Formula	Symmetry	Case	Functional	Remark	Result
β-silicon nitride	-	K_Si, RTA at 300 K, 1×10²⁰ cm⁻³ defects in the -3 charge state, K displaced on relaxation into an interstitial–vacancy-like pair, without phonon–carrier scattering	HSE06 (partly with r²SCAN force constants) + T-matrix and Boltzmann transport	the same calculation in r2SCAN missed its lab check on dopants that give free carriers; the defect's scattering is probably a little low; this method makes the pure crystal's conductivity far too high; rough, as a distortion around the defect is nearly unstable	frequency below which phonons contribute 50% of κL 2.8 THz; phonon mean-free-path threshold below which 50% of heat conduction occurs 310 nm
perovskite SrTiO3 with 2 Sr replaced by Na and 2 Ti by Ta in a supercell of 8 formula units	-	1 SQS, σ = 0, Cm, apc ≤ bpc ≤ cpc, monodomain, 0 K, clamped lattice	LDA	the same calculation in r2SCAN+rVV10 missed its lab check; a very soft mode makes the permittivity uncertain along one axis; the cell is polar, so this may be a frozen ferroelectric's response; omits the quantum motion that keeps real SrTiO3 non-polar	lowest principal static dielectric constant 77.1; intermediate principal value of the static permittivity tensor 102; ε_static (largest eigenvalue) 170
pristine p(2×2)-reconstructed Si(100) with buckled dimers	-	C atom (in C9H17HfN2; bonded to H, 2 C and Hf; one of 5 alike) of the adsorbed product of the step HfCp(NMe2)3 → Hf(C5H5)(NMe2)2* + NMe2*, θ = 0.85 nm⁻²	HSE06 ΔSCF on r²SCAN+rVV10 geometries	not checked against measurements; the product may have lower forms	C 1s chemical shift ΔEb against C with H, 2 C and Hf neighbours in HfCp(NMe2)3 vapour 0.19 eV
free-standing 8-cation-layer (11-20) slab of hexagonal P-3m1 La2O3	-	indices for (a, b, c) = (3.9, 3.9, 6.1) Å, 4 H2O(ads) per 41 Å² on each side	r²SCAN+rVV10	not checked against measurements; some molecules are loosely bound and turn easily; sensitive to the arrangement of H	mean net charge per H2O from Bader analysis (bound to 1 cation, higher-vacuum-level face) -0.04 e
SiH4 adsorbed on Si-terminated MnP-type RhSi(011) (axes b < a < c) precovered with 8.8 Cl per nm²	-	1.58 nm² cell	RPBE//rev-vdW-DF2	the same calculation in rev-vdW-DF2 missed its lab check on clean surfaces; it binds differently on the clean surface	ΔΔE_ads vs. clean surface (positive = weaker binding) 0.09 eV
hexagonal vanadium disilicide (VSi2)	P6222, hexagonal	suspended 1.17 nm diameter [2-1-10]-oriented nanowire, longitudinal transport at 300 K, one 39-atom V13Si26 unit per period	r²SCAN	not checked against measurements; partly reconstructed from the ideal cut; magnetic here, unlike the bulk, perhaps spuriously	ballistic conductance at E − EF = -0.2 eV 4.30 G₀; ballistic conductance at E − EF = -0.1 eV 4.11 G₀; ballistic conductance at E − EF = +0.1 eV 3.17 G₀; ballistic conductance at E − EF = +0.2 eV 3.30 G₀
magnesium oxide (MgO)	-	Zn_Mg, charge +1, spin 1/2, about D2h symmetry	DD-PBE0 on HSE06 geometries	-	net unpaired spin on all magnesium atoms combined -0.02 electrons; net unpaired spin on all oxygen atoms combined 0.92 electrons; net unpaired spin on all zinc atoms combined 0.11 electrons
initially bare CoSi2(111), ending in a Si-Co-Si trilayer, after adsorbing 16.4 S per nm²	-	removal of one surface atom as SiS(g), 1.10 nm² cell	rev-vdW-DF2//r²SCAN+rVV10	not checked against measurements; a rebuilt layer, which a real surface needn't reach; an upper bound; may include the layer's own relaxation	lowest-energy removal cost among the sites examined, any ligands taken off the surface 3.29 eV
amorphous phase of La2Si2O7	-	reaction Si-O + H2 → Si-H + H-O of one molecule with one Si-O bond, one site chosen for a low-lying TS, bond length 1.59 Å, attacked Si neighbors: 4 O, leaving O neighbors: 1 Si + 2 La, angles to the bond: 94°, 114°	rev-vdW-DF2 on r²SCAN+rVV10 geometries	barely checked against measurements; a learned potential made the glass; other bonds change too; probably about 0.2 eV too low, to judge by coupled cluster on molecules; the search is unsure in glasses with a metal; the attacked bond doesn't fully break	relative TS energy ΔETS (w.r.t. the gas-phase reactant and guest-free glass) 1.30 eV; ΔE‡ relative to the molecule's lowest minimum beside the bond 1.33 eV
a-SiO2 (4.1 OH/nm²)	-	band of the bend of CH bonded to two C and Hf (mixed with the C-C stretch of CH bonded to two C and Hf; the 4th highest in wavenumber of 6 such; 2 modes per cell) at the reacting site after the step O-H* + (O)2Hf(C5H5)(NMe2)* → (O)3Hf(C5H5)* + HNMe2 (earlier: HfCp(NMe2)3 binds at O-H and loses NMe2 as HNMe2, then the grafted group loses NMe2 as HNMe2 to another O-H), lateral cell size 1.5 nm²	r²SCAN+rVV10	such values missed their lab check in r2SCAN+rVV10; one small patch, and a learned potential made the glass; the product may have lower forms	intensity-weighted average harmonic wavenumber 1035 cm⁻¹; harmonic wavenumber ν̃ of the deuterated analogue (D instead of H) 786 cm⁻¹
a-In-Ga-O (cation ratio In:Ga = 1:2)	-	O atom (bonded to 2 In and 1 Ga at 1.81 to 2.10 Å), defect-free quenched configuration #8	HSE06 on r²SCAN geometries	such values missed their lab check; a learned potential made the glass	¹⁷O NMR quadrupolar coupling parameter C_Q 5.19 MHz
amorphous In-Ga-Zn oxide (In:Ga:Zn = 1:3:2)	-	Ga atom (neighbours O at 1.78, 1.83, 1.84 and 1.96 Å; nearest metal Ga at 2.79 Å; 3.25 Å from the defect) at an O vacancy (charge +2; the missing O was bonded to 3 Ga; nearest metals Ga at 1.9 Å, Ga at 2.1 Å, Ga at 2.4 Å, Ga at 3.3 Å and Ga at 3.3 Å)	HSE06 ΔSCF on r²SCAN geometries	not checked against measurements; a learned potential made the glass; includes a lasting rearrangement of the glass; without the cell's charged background, about 0.2 eV higher per unit of positive charge	gallium 2p core-level binding energy minus its mean value in the film without defects 0.66 eV
[Sn(C6H4O2)(OH)]⁻ anion in water	-	distorted trigonal pyramidal, singlet, ligand bound by 2 phenolic O; ligand, in any protonation state: catecholate	B3LYP-D4/C-PCM with no outer waters	-	highest harmonic vibrational frequency 3793 cm⁻¹
gas-phase conversion of Ru(NH2)Cl3 to Ru(NH2)2Cl2 via protonolysis by NH3 with release of HCl	-	-	PBE0-D3(BJ)//ωB97X-D3(BJ)	the same calculation in ωB97M-V missed its lab check on activation energies; the saddle lies below the separated products	enthalpy of activation at 298 K (singlet pathway, from separated reactants) -1.0 kJ/mol
MoN	Pnma	He trapped at a vacancy of Mo, He next to 6 N and 4 Mo, including the vacancy's formation, He taken from He gas, removed Mo referred to the pure element	RPBE on rescaled r²SCAN geometries	not checked against measurements; the defect's cell may have distorted, which slightly raises its energy	solution energy E_sol excluding zero-point energy 2.08 eV; energy of solution corrected for zero-point vibrations using r2SCAN frequencies 2.19 eV
a bilayer of PtSSe (S-Pt-Se from the bottom) on PtSe2 midway between AbC AcB and AbC BaC stacking	-	sites lettered from the bottom, anions in capitals, strained to a common lattice	HSE06-D3(BJ) on r²SCAN+rVV10 geometries	not checked against measurements; sensitive to the layer spacing, which this method didn't relax	energy measured from that of the AbC AcB stacking sequence 35.29 meV per unit cell
H adsorbed on the Al/Ni-terminated NiAl(110) surface with 22.4 preadsorbed Ni atoms per nm²	-	simulation cell of 0.94 nm² in the surface plane	rev-vdW-DF2	this method missed its lab check on clean surfaces	formation energy with H2(g) as the reference state -0.60 eV; ΔΔE_ads vs. clean surface (positive = weaker binding) -0.29 eV
amorphous In-Ga-Zn oxide (In:Ga:Zn = 3:1:1)	-	O atom (bonded to 2 In, 1 Ga and 1 Zn at 1.94 to 2.27 Å), defect-free, quenched sample 7	r²SCAN	such values missed their lab check; a learned potential made the glass; the sign means little, as η is near 1	¹⁷O NMR quadrupolar coupling parameter C_Q 2.00 MHz; quadrupole asymmetry parameter η 0.91
breaking of the Si-O bond in a cluster model of SiO2, Si(OSiH3)(OH)2-OSiH3, on reaction with H3PO4 in the aqueous phase	-	with 2 extra explicit water molecules and 1 M etchant, via an associative route	PBE0-D3(BJ)/SMD//B3LYP-D4	this method missed its lab check	activation free energy at 25 °C (largest rise from the reactants or any earlier minimum) 64.4 kJ/mol; log10 of the reaction rate per bond in 1/s from the Eyring equation at 25 °C with 1 M etchant 1.5
α-Al2O3	R-3c	W on Al's site, net spin 0 μB at charge -3 and 1 μB at charge -4	HISS	one charge is never the lowest (negative U); an unsure charge correction; a lower state was found; such values missed their lab check	E_rel (q = -3, from the q = -4 geometry) 1.83 eV
amorphous 1:1:4 indium-gallium-zinc oxide	-	Zn atom (bonded to 4 O; 3.70 Å from the defect) at an O vacancy holding one H (charge +1; as H on metal; the missing O was bonded to 1 Ga and 2 Zn; nearest metals Ga at 1.8 Å, Zn at 2.1 Å, Zn at 2.8 Å, Zn at 3.2 Å and Zn at 3.3 Å)	LAK on r²SCAN geometries	such values missed their lab check; a learned potential made the glass	zinc-67 quadrupolar coupling C_Q -17.6 MHz
isolated slab of 6 cation layers cleaved from bulk rutile GeO2 (P42/mnm) along the (110) plane	-	(2×1) surface supercell, unpassivated, 2 N_O + 1 V_O per 36 Å², dopants in the subsurface (second) cation layer	r²SCAN+rVV10	not checked against measurements	mean N–cation coordination number 3; avg. bond length (N) 1.870 angstrom; average q_Bader(N) -1.53 e; min. V_O–N spacing 2.48 angstrom; smallest nitrogen–nitrogen spacing 3.62 angstrom; shortest distance from O vacancy to N 2.49 Å
SiHBr2 adsorbed on Mo/Si-terminated tetragonal MoSi2(110)	-	-	optB88-vdW//rev-vdW-DF2	the same calculation in rev-vdW-DF2 missed its lab check; some starts fell apart, so it may be short-lived	energy of formation from HBr(g), SiH4(g) and H2(g) -3.48 eV
Ni(cyclo[CCHCHCHCH]) adsorbed on Si-terminated NiSi2(111) precovered with 15.6 Ni per nm²	-	simulation cell of 1.15 nm² in the surface plane	rev-vdW-DF2	this method missed its lab check on clean surfaces; an adsorbed state may be short-lived; it binds differently on the clean surface	ΔΔE_ads vs. clean surface (positive = weaker binding) 0.42 eV
ReCl5···HN(CH3)2 reactant complex on the gas-phase protonolysis pathway to Re(N(CH3)2)Cl4 + HCl	-	S = 1	ωB97X-V	-	r(Re–Cl) of the scissile bond 2.29 angstrom; bond order (Mayer) of the Re–Cl bond broken on going from reactants to products 1.04; r(H–N) of the scissile bond 1.02 angstrom; bond order (Mayer) of the H–N bond broken on going from reactants to products 0.94; distance between the Re and N atoms that become bonded in the reaction 2.28 angstrom; Mayer bond order of the new Re–N bond made by the reaction 0.47
amorphous 3:1:2 indium-gallium-zinc oxide	-	In atom (neighbours O at 2.04, 2.15, 2.16 and 2.28 Å; H at 1.86 Å; nearest metal Ga at 3.23 Å; 1.86 Å from the defect) at an O vacancy holding two H (charge 0; as two H on metals; the missing O was bonded to 2 In, 1 Ga and 1 Zn; nearest metals In at 2.0 Å, In at 2.2 Å, Ga at 2.3 Å, Zn at 2.8 Å and Ga at 3.3 Å)	HSE06 on r²SCAN geometries	such values missed their lab check, which had only other elements; a learned potential made the glass; includes a lasting rearrangement of the glass	C_Q (e²qQ/h) of ¹¹⁵In 183 MHz; quadrupole asymmetry parameter η 0.33
symmetric Σ5 [001] tilt grain boundary on the (210) plane of CsCl-type RuAl containing Mn in place of Ru	-	solute coverage of 0.84 nm⁻²	GGA-PBEsol	not checked against measurements	minimum E_seg with respect to an equivalent bulk RuAl site (negative if bound) -0.65 eV
a-HfO2 on monolayer WS2	-	Hf atom (bonded to 6 O at 1.93 to 2.41 Å; 2.5 Å from the defect's centre; 6.1 Å into the amorphous HfO2 from the interface) at an O vacancy (charge +2; 4.2 Å into the amorphous HfO2 from the interface) in a stack	HSE06 on HSE06+D3(BJ) geometries	one small model of the interface	ground-state intrinsic atomic orbital (IAO) charge on the hafnium atom 1.54 e
MoBr3* dissociation to MoBr2* + Br* over Si-precovered, Si-terminated Mo3Si(110) (17.7 adatoms/nm²)	-	simulation cell of 1.35 nm² in the surface plane	r²SCAN+rVV10//rev-vdW-DF2	this method puts whole depositions too far uphill; the surface itself rearranges; an adsorbed state may be short-lived; the search may have missed a lower arrangement of the layer	energy change of the surface reaction, each species adsorbed on its own -0.26 eV
gas-phase reaction Pt(acac)2 + O → Pt(CH3C(O)CHC(CH2)O)(acac) + OH	-	acac: acetylacetonate	transition-state theory with Eckart tunneling on PBE0-D3(BJ)//ωB97X-D3(BJ)	not checked against measurements	log10(k∞/cm³ molecule⁻¹ s⁻¹) at 100 °C -11.9; log10(k∞/cm³ molecule⁻¹ s⁻¹) at 200 °C -11.8; log10(k∞/cm³ molecule⁻¹ s⁻¹) at 300 °C -11.7; log10(k∞/cm³ molecule⁻¹ s⁻¹) at 400 °C -11.6
gas-phase protolysis Ti(CH3)2Cp2 + HCl → Ti(CH3)Cp2Cl + CH4	-	-	ωB97X-D3(BJ)	-	Ti–C interatomic distance for the bond that reacts in the first reactant 2.14 angstrom; Mayer bond index for the Ti-C bond that reacts in the first reactant 1.11; Hirshfeld partial charge on the Ti atom of the first reactant 0.34 e; reacting H-Cl bond distance in reactant 2 1.28 angstrom; Mayer's bond order for the reacting hydrogen-chlorine bond in the second-listed reactant 0.99
surface reaction AlCl3(ads) → AlCl2(ads) + Cl(ads) on Al/Co-terminated CoAl(110) initially covered with CO at 6.6 per nm²	-	simulation cell of 0.91 nm² in the surface plane	RPBE//rev-vdW-DF2	the layer rearranges into a higher form than its reference, and a lower one may exist; the saddle has no imaginary mode on a rigid slab; the reactant is unbound in this method, so this means little	energy barrier for the surface reaction from the adsorbed initial state 1.16 eV